Calculated properties

Formula, System, Theory, Remark, Result
clean monoclinic HfO2(001) slab, "C atom (in C5HF6O2; bonded to 3 F and C; C-F 1.34 to 1.35 Å, C-C 1.51 Å) of reacted hexafluoroacetylacetone (enol) (split into C5HF6O2 (on Hf and O) and H (on O)), adsorbed at a surface density of 0.95 × 10¹⁴ per cm²", HSE06 ΔSCF on r²SCAN+rVV10 geometries, "not checked against measurements; the surface is metastable, as it has a lower form; other products may be lower", "C 1s CLS (reference: C in gas-phase Hhfac, bonded to 3 F and C, heavy-neighbour distances 1.34, 1.34, 1.34, 1.52 Å) -2.13 eV"
am-SiO2 with a surface concentration of 4.1 Si-CH3 moieties per nm², "C atom (in C5H8O2; bonded to 3 H and C; one of 2 alike) of reacted acetylacetone (enol) (turned into C6H11O2 (with CH3 from the slab, on Si)), adsorbed at a surface density of 0.69 × 10¹⁴ per cm²", PBEsol ΔSCF on r²SCAN+rVV10 geometries, "not checked against measurements; one small patch, and a learned potential made the glass; other products may be lower", "C 1s binding energy shift referenced to gas-phase 2,4-pentanedione (C bonded to 3 H and C), mean over 2 such atoms -1.22 eV"